DFT results

Within HSE06, a (110) film of SrMnZrN3 (about 9 Å thick (on the ordered crystal's own axes), with Ba for the outermost Sr) is found to have a maximum atom-resolved spin moment of 2.482 μ_B. Within r²SCAN, Ru substituting for Cd in stannite Cu2CdSiTe4 [I-42m] (1 in 4) (remark: doubtful: the moment doesn't fit the electron count, so bands are partly filled on this k-mesh) is found to have a total spin moment per cell of 0.815 μ_B and a maximum atom-resolved spin moment of 0.565 μ_B.